crystal  case  method  remark  result
bare W(110)  MoCl5 adsorbed on a full inhibitor layer of iodoethane (bound by EtI → C2H4* + I* + ½ H2; 2.7 per nm²), 1.48 nm² cell, gas at 10 Pa  transition-state theory on r²SCAN+rVV10  not checked against measurements; it binds more strongly between the inhibitors; the adsorbed precursor is ionized, so this holds only at about one per cell; with estimated vibrations  lg θeq for molecular adsorption at 400 °C, with no reactions considered -0.7
amorphous HfO2 with 6.7 OH per 100 Å² of surface  tetrakis(dimethylamido)hafnium adsorbed on a full inhibitor layer of 1,3-dimethylimidazol-2-ylidene (bound by IMe + H* → C5H9N2*; 0.8 per nm²), 1.19 nm² cell, gas at 10 Pa  transition-state theory on rev-vdW-DF2//r²SCAN+rVV10  not checked against measurements; crowded by its periodic images; one patch of a glass that a learned potential made; with estimated vibrations  lg θeq for molecular adsorption at 250 °C, with no reactions considered -6.4
amorphous SiO2 with 4.1 OH per nm²  MoCl5 adsorbed on a full inhibitor layer of (dimethylamino)trimethylsilane (bound by SiMe3(NMe2) + H* → SiC3H9* + C2H7N; 2.8 per nm²), less one molecule per cell,, 1.45 nm² cell, gas at 10 Pa  transition-state theory on optB88-vdW//r²SCAN+rVV10  not checked against measurements; one patch of a glass that a learned potential made; the slab has a lower form; with estimated vibrations  lg θeq for molecular adsorption at 400 °C, with no reactions considered -7.1
pristine TiN(100)  HfCl4 adsorbed on a full inhibitor layer of butylphosphonic acid (bound by BuPO3H2 → PC4H10O3* + ½ H2; 5.6 per nm²), less one molecule per cell,, 1.78 nm² cell, gas at 10 Pa  transition-state theory on optB88-vdW//r²SCAN+rVV10  not checked against measurements; with estimated vibrations  lg θeq for molecular adsorption at 250 °C, with no reactions considered -7.5
clean (0001) facet of Ru  dicarbonyl(cyclopentadienyl)(ethyl)ruthenium adsorbed on a full inhibitor layer of bis(dimethylamino)dimethylsilane (bound by SiMe2(NMe2)2 → SiC6H17N2* + ½ H2; 1.9 per nm²), 1.57 nm² cell, gas at 10 Pa  transition-state theory on rev-vdW-DF2//r²SCAN+rVV10  not checked against measurements; with estimated vibrations  lg θeq for molecular adsorption at 250 °C, with no reactions considered -9.8
clean (110) facet of Mo  MoOF4 adsorbed on a full inhibitor layer of butanethiol (bound by BuSH → C4H9S* + ½ H2; 5.9 per nm²), 1.54 nm² cell, gas at 10 Pa  transition-state theory on optB88-vdW//r²SCAN+rVV10  not checked against measurements; it binds more strongly between the inhibitors; rates may be too high at low temperature; the adsorbed precursor is ionized, so this holds only at about one per cell; with estimated vibrations  lg θeq for molecular adsorption at 400 °C, with no reactions considered -3.9
clean (111) facet of Cu  tricarbonyl(trimethylenemethane)ruthenium adsorbed on a full inhibitor layer of methanesulfonic acid (bound by MeSO3H → CH3SO3* + ½ H2; 5.4 per nm²), less one molecule per cell,, 1.48 nm² cell, gas at 10 Pa  transition-state theory on rev-vdW-DF2//r²SCAN+rVV10  not checked against measurements; the reference layer relaxed to a lower form; with estimated vibrations  lg θeq for molecular adsorption at 250 °C, with no reactions considered -10.2
amorphous Si3N4 film surface with NH2 and NH site densities of 4.3 and 4.3 nm⁻², respectively  tetrakis(dimethylamido)titanium adsorbed on a full inhibitor layer of acetylacetone (enol) (bound by Hacac + NH2* → C5H7O2* + NH3; 3.4 per nm²), less one molecule per cell,, 1.16 nm² cell, gas at 10 Pa  transition-state theory on ωB97M-V//r²SCAN+rVV10  not checked against measurements; one patch of a glass that a learned potential made; the slab has a lower form; with estimated vibrations  lg θeq for molecular adsorption at 250 °C, with no reactions considered -10.9
a-Ta2O5 surface (4.7 OH·nm⁻²) after conversion of Mo(CO)6 to Mo(CO)5* with CO evolution  H2 adsorbed, 1.27 nm² cell, gas at 10 Pa  transition-state theory on optB88-vdW//r²SCAN+rVV10  not checked against measurements; one patch of a glass that a learned potential made; the slab has a lower form  lg θeq for molecular adsorption at 250 °C, with no reactions considered -6.8
native copper oxide modeled as Cu2O(100) with 5.6 bridging OH nm⁻²  (1,3-cyclohexadiene)(p-cymene)ruthenium adsorbed, 1.43 nm² cell, gas at 10 Pa  transition-state theory on r²SCAN+rVV10  not checked against measurements; crowded by its periodic images  lg θeq for molecular adsorption at 250 °C, with no reactions considered -2.6
amorphous TiO2 with 4.1 OH per 100 Å² of surface  butanethiol adsorbed, 1.46 nm² cell, gas at 10 Pa  transition-state theory on rev-vdW-DF2//r²SCAN+rVV10  not checked against measurements; one patch of a glass that a learned potential made  lg θeq for molecular adsorption at 250 °C, with no reactions considered -4.9
amorphous Al2O3 with 7.2 OH per 100 Å² of surface  WF6 adsorbed on a full inhibitor layer of bis(dimethylamino)dimethylsilane (bound by SiMe2(NMe2)2 + H* → SiC4H12N* + C2H7N; 1.8 per nm²), less one molecule per cell,, 1.11 nm² cell, gas at 10 Pa  transition-state theory on r²SCAN+rVV10  not checked against measurements; one patch of a glass that a learned potential made; the slab has a lower form; with estimated vibrations  lg θeq for molecular adsorption at 400 °C, with no reactions considered -5.9